Computed values

- initially clean Ge(100)-p(2×2) with buckled dimers after adsorption of 4.7 HF molecules per nm², 1.28 nm² cell: r2SCAN+rVV10 (remark: a rebuilt layer, which a real surface needn't reach) avg. Bader partial charge, added F on 2 Ge -0.80 e, mean length of the F-Ge bonds formed by added F with Ge coordination number 2 2.018 Å
- initially unpassivated copper (111) surface with sulfur adsorbed to an areal density of 1.5 atoms/nm², 0.66 nm² cell: r2SCAN+rVV10 mean atoms-in-molecules (AIM) charge on added S attached to 3 Cu in an fcc hollow -0.63 e, avg. S-Cu bond length (fcc hollow, added S bonded to 3 Cu) 2.206 Å